First-principles data

At the ωB97M-V/SMD//B3LYP-D4 level, the aqueous cleavage of the Si-O bond of Si-OH at a corner of the cage Si4O6, whose other corners bear H (a cluster model of SiO2) by H3PO4 (3 extra explicit H2O, [etchant] = 1 M, associative pathway) (remark: this method missed its lab check) shows a Gibbs free energy of the reactant complex relative to the separated reactants at 25 °C of 17.4 kJ/mol, a free-energy difference at 25 °C (first intermediate, an adduct, minus separated reactants) of 38.4 kJ/mol, a Gibbs free energy of the second transition state (H transfer) relative to the separated reactants at 25 °C of 45.3 kJ/mol, a G_rel of intermediate 2 (adduct, 25 °C, reference: reactants at infinite separation) of 43.7 kJ/mol, a G(TS3, Si-O breaking) − ΣG(isolated reactants) at 25 °C of 52.6 kJ/mol and a Gibbs energy ΔG of the post-reactive complex relative to the reactants at infinite separation (25 °C) of 41.8 kJ/mol. According to DLPNO-CCSD(T)/CBS//B3LYP-D4 plus ωB97M-V/SMD solvation, the cleavage of the Si–O bond in Si(OH)3-OH by aqueous NH2O⁻ (3 extra explicit H2O, [etchant] = 1 M, associative pathway) (remark: this method missed its lab check) has a Gibbs free energy of the reactant complex relative to the separated reactants at 25 °C of -30.3 kJ/mol, a Gibbs energy of activation Δ‡G for TS1 measured from the isolated reactants (formation of the Si-O bond, 25 °C) of 16.1 kJ/mol, a Gibbs free energy of the intermediate (adduct) relative to the separated reactants at 25 °C of 3.3 kJ/mol, a Gibbs free energy of TS2 (Si–O bond cleavage) relative to the separated reactants at 25 °C of 44.6 kJ/mol and a Gibbs energy ΔG of the post-reactive complex relative to the reactants at infinite separation (25 °C) of -8.6 kJ/mol. At the ωB97M-V/SMD//B3LYP-D4 level, the aqueous cleavage of the Si-O bond of Si(CH3)3-OSi(OH)3 (a cluster model of a silylated oxide or low-k film) by water (helped by acetic acid) (1 M etchant, +3 explicit H2O, direct reaction, no adduct formed) (remark: this method missed its lab check) shows a Gibbs free energy of the reactant complex relative to the separated reactants at 25 °C of 8.9 kJ/mol, a Gibbs energy of the transition state relative to the separated reactants (Si-O forms, Si-O breaks and H transfer, 25 °C) of 89.2 kJ/mol and a Gibbs energy ΔG of the post-reactive complex relative to the reactants at infinite separation (25 °C) of 26.7 kJ/mol. According to PBE0-D3(BJ)/SMD//B3LYP-D4, the aqueous oxidation of the Ge-H bond of GeH(SiH3)F-H (a cluster model of SiGe) by peracetic acid (3 further explicit waters, etchant at 1 mol/L, multistep oxidation) (remark: this method missed its lab check) has a Gibbs free energy of the reactant complex relative to the separated reactants at 25 °C of 23.4 kJ/mol, a Gibbs free energy of the intermediate (adduct) relative to the separated reactants at 25 °C of 20.9 kJ/mol, a Gibbs energy of the second transition state relative to the separated reactants (Ge-O forms, H-O forms, Ge-H breaks and O-O breaks, 25 °C) of 102.0 kJ/mol and a Gibbs energy ΔG of the post-reactive complex relative to the reactants at infinite separation (25 °C) of -361.6 kJ/mol. At the PBE0-D3(BJ)/SMD//B3LYP-D4 level, the Si–C bond-breaking reaction of Si(CH2SiH3)2F-CH2SiH3 (a cluster modeling SiC or SiCO) with HF2⁻ in water (1 M etchant, +3 explicit H2O, direct reaction, no adduct formed) (remark: this method missed its lab check) shows a Gibbs free energy of the reactant complex relative to the separated reactants at 25 °C of 27.5 kJ/mol, a Gibbs energy of the transition state relative to the separated reactants (Si-F forms, Si-C breaks and H transfer, 25 °C) of 164.5 kJ/mol and a Gibbs energy ΔG of the post-reactive complex relative to the reactants at infinite separation (25 °C) of -49.2 kJ/mol. At the PBE0-D3(BJ)/SMD//B3LYP-D4 level, the aqueous cleavage of the Si-O bond of Si(SiH3)3-OH (a cluster model of silicon) by F⁻ (3 extra explicit H2O, [etchant] = 1 M, associative pathway) (remark: this method missed its lab check) shows a Gibbs free energy of the reactant complex relative to the separated reactants at 25 °C of 16.5 kJ/mol, a Gibbs energy of activation Δ‡G for TS1 measured from the isolated reactants (formation of the Si-F bond, 25 °C) of 51.5 kJ/mol, a Gibbs free energy of the intermediate (adduct) relative to the separated reactants at 25 °C of 47.8 kJ/mol, a ΔG‡ of TS2 (Si–O scission with 2 H transfers, 25 °C) measured from the separated reactants of 82.3 kJ/mol and a Gibbs energy ΔG of the post-reactive complex relative to the reactants at infinite separation (25 °C) of 49.4 kJ/mol. According to PBE0-D3(BJ)/SMD//B3LYP-D4, OH⁻-induced splitting of the Nb–N bond in the oxidized niobium nitride surface model NbO(OH)2-NHNbO(OH)2 under aqueous conditions (3 extra explicit H2O, [etchant] = 1 M, hydrolysis pathway) (remark: this method missed its lab check; includes the metal's uptake of water; the metal may hold too few waters; forms with a further bridge, which can be much lower, were left out) has a Gibbs free energy of the reactant complex relative to the separated reactants at 25 °C of -100.3 kJ/mol, a transition-state Gibbs energy with respect to the separated reactants (Nb–N scission, 25 °C) of -55.6 kJ/mol and a Gibbs energy ΔG of the post-reactive complex relative to the reactants at infinite separation (25 °C) of -135.2 kJ/mol. According to LC-ωPBE-D3(BJ)/SMD//B3LYP-D4, Ge–H bond cleavage in GeH3-H by H2O in aqueous solution (+3 explicit H2O, pure H2O, direct, no adduct) (remark: this method missed its lab check) has a Gibbs free energy of the reactant complex relative to the separated reactants at 25 °C of 18.0 kJ/mol, a relative Gibbs free energy of the TS for Ge–O formation, Ge–H cleavage and 4 H transfers at 25 °C (separated reactants = 0) of 188.2 kJ/mol and a Gibbs energy ΔG of the post-reactive complex relative to the reactants at infinite separation (25 °C) of 19.4 kJ/mol. At the ωB97M-V/C-PCM//B3LYP-D4 level, the aqueous cleavage of the Si-O bond of Si(OSiH3)F2-OSiH3 (a cluster model of SiO2) by HF (no further explicit waters, etchant at 1 mol/L, associative path) (remark: this method missed its lab check) shows a Gibbs free energy of the reactant complex relative to the separated reactants at 25 °C of 28.0 kJ/mol, a ΔG_TS1 referenced to the separate reactants (Si–F bond making and H transfer, T = 25 °C) of 111.6 kJ/mol, a Gibbs free energy of the intermediate (adduct) relative to the separated reactants at 25 °C of 28.6 kJ/mol, a Gibbs free energy of TS2 (Si–O bond cleavage) relative to the separated reactants at 25 °C of 27.7 kJ/mol and a Gibbs energy ΔG of the post-reactive complex relative to the reactants at infinite separation (25 °C) of 12.3 kJ/mol. At the ωB97M-V/SMD//B3LYP-D4 level, the Ge-S hydrolysis step in acidic wet etching of GeS2 (modeled by the GeH2(OH)-SGeH3 cluster) with aqueous H3O⁺ (1 M etchant, +3 explicit H2O, direct reaction, no adduct formed) (remark: this method missed its lab check; probably too high, as the hydronium must stay beside the bond) shows a Gibbs free energy of the reactant complex relative to the separated reactants at 25 °C of 28.8 kJ/mol, a relative Gibbs energy of the TS at 25 °C (Ge-O formation, Ge-S cleavage and 2 H transfers, separated reactants = 0) of 104.6 kJ/mol and a Gibbs energy ΔG of the post-reactive complex relative to the reactants at infinite separation (25 °C) of 52.4 kJ/mol. According to ωB97M-V/C-PCM//B3LYP-D4, the aqueous cleavage of the Si-H bond of Si(SiH3)(PH2)(OH)-H (a cluster model of silicon with phosphorus) by F⁻ (3 extra explicit H2O, [etchant] = 1 M, associative pathway) (remark: this method missed its lab check) has a Gibbs free energy of the reactant complex relative to the separated reactants at 25 °C of 19.2 kJ/mol, a Gibbs energy of activation Δ‡G for TS1 measured from the isolated reactants (formation of the Si-F bond, 25 °C) of 36.7 kJ/mol, a free-energy difference at 25 °C (first intermediate, an adduct, minus separated reactants) of 20.1 kJ/mol, a relative free energy of the bond-cleaved second intermediate bearing a new group on its center (25 °C, sum of isolated reactants set to zero) of 69.9 kJ/mol, a Gibbs free energy of TS3 (2 H transfers) relative to the separated reactants at 25 °C of 71.9 kJ/mol and a Gibbs energy ΔG of the post-reactive complex relative to the reactants at infinite separation (25 °C) of -54.9 kJ/mol. At the ωB97M-V/SMD//B3LYP-D4 level, the aqueous cleavage of the Si-O bond of Si(CH2Cl)(OH)2-OSiH3 (a cluster model of a low-k film or a silane's monolayer) by OH⁻ (3 extra explicit H2O, [etchant] = 1 M, associative pathway) (remark: this method missed its lab check) shows a Gibbs free energy of the reactant complex relative to the separated reactants at 25 °C of -13.0 kJ/mol, a ΔG_TS1 referenced to the separate reactants (Si–O bond making and H transfer, T = 25 °C) of 41.0 kJ/mol, a Gibbs free energy of the intermediate (adduct) relative to the separated reactants at 25 °C of 4.4 kJ/mol, a Gibbs free energy of TS2 (Si–O bond cleavage) relative to the separated reactants at 25 °C of 28.5 kJ/mol and a Gibbs energy ΔG of the post-reactive complex relative to the reactants at infinite separation (25 °C) of -14.8 kJ/mol. At the DLPNO-CCSD(T)/CBS//B3LYP-D4 plus ωB97M-V/SMD solvation level, Si-Si bond cleavage in Si(OH)3-SiH2OH (a cluster model of silicon) by F⁻ in aqueous solution (3 extra explicit H2O, [etchant] = 1 M, associative pathway) (remark: this method missed its lab check) shows a Gibbs free energy of the reactant complex relative to the separated reactants at 25 °C of 13.2 kJ/mol, a Gibbs energy of activation Δ‡G for TS1 measured from the isolated reactants (formation of the Si-F bond, 25 °C) of 41.3 kJ/mol, a free-energy difference at 25 °C (first intermediate, an adduct, minus separated reactants) of 26.1 kJ/mol, a Gibbs free energy of TS2 (Si–Si bond cleavage) relative to the separated reactants at 25 °C of 62.9 kJ/mol, a relative free energy of the bond-cleaved second intermediate bearing a new group on its center (25 °C, sum of isolated reactants set to zero) of 35.4 kJ/mol and a ΔG(separated reactants → H-transfer TS3) at 25 °C of 41.9 kJ/mol. At the LC-ωPBE-D3(BJ)/SMD//B3LYP-D4 level, the aqueous Si(OH)3-SnH3 + HF2⁻ reaction (Si–Sn cleavage, SiGeSn cluster model) (3 extra explicit H2O, [etchant] = 1 M, associative pathway) (remark: this method missed its lab check) shows a Gibbs free energy of the reactant complex relative to the separated reactants at 25 °C of 14.6 kJ/mol, a Gibbs energy of activation Δ‡G for TS1 measured from the isolated reactants (formation of the Si-F bond, 25 °C) of 48.9 kJ/mol, a free-energy difference at 25 °C (first intermediate, an adduct, minus separated reactants) of 40.8 kJ/mol, a relative free energy of the bond-cleaved second intermediate bearing a new group on its center (25 °C, sum of isolated reactants set to zero) of 0.3 kJ/mol, a ΔG(separated reactants → H-transfer TS3) at 25 °C of 4.6 kJ/mol and a Gibbs energy ΔG of the post-reactive complex relative to the reactants at infinite separation (25 °C) of -83.7 kJ/mol. According to DLPNO-CCSD(T)/CBS//B3LYP-D4 plus ωB97M-V/SMD solvation, the aqueous cleavage of the Ge-Si bond of GeH2(SiH3)-SiH3 (a cluster model of SiGe) by HF (3 further explicit waters, etchant at 1 mol/L, direct path with no adduct) (remark: this method missed its lab check) has a Gibbs free energy of the reactant complex relative to the separated reactants at 25 °C of 31.4 kJ/mol, a Gibbs energy of the transition state relative to the separated reactants (Ge-F forms, Ge-O forms, Ge-Si breaks and H transfer, 25 °C) of 192.5 kJ/mol and a Gibbs energy ΔG of the post-reactive complex relative to the reactants at infinite separation (25 °C) of 31.1 kJ/mol. At the ωB97M-V/SMD//B3LYP-D4 level, the aqueous cleavage of the Si-Si bond of Si(SiH3)2F-SiH3 (a cluster model of silicon) by F⁻ (3 further explicit waters, etchant at 1 mol/L, associative path) (remark: this method missed its lab check) shows a Gibbs free energy of the reactant complex relative to the separated reactants at 25 °C of 26.8 kJ/mol, a free-energy difference at 25 °C (first intermediate, an adduct, minus separated reactants) of 4.6 kJ/mol, a relative free energy of the bond-cleaved second intermediate bearing a new group on its center (25 °C, sum of isolated reactants set to zero) of 60.3 kJ/mol, a Gibbs energy at 25 °C of the third activated complex (formation of the Si–O bond and transfer of hydrogen) taking the separated reactants as zero of 71.6 kJ/mol and a Gibbs energy ΔG of the post-reactive complex relative to the reactants at infinite separation (25 °C) of -90.1 kJ/mol.